DFT results

rev-vdW-DF2 run on adsorbed CHCC on Cu(111) finished: minimum bond length from adsorbed-species carbon to surface copper = 1.94 Å, longest C-C bond length in the adsorbate = 1.36 Å, d_C–H of the adsorbed species = 1.09 Å